Calculated properties

## Ag at the Σ9 (114)[1-10] symmetric tilt grain boundary in fcc Cu, one solute atom per 1.08 nm²
r²SCAN results
remark: this method missed its lab check
E_seg at the most favorable segregation site, relative to a substitutional site in bulk Cu (negative if bound): -0.50 eV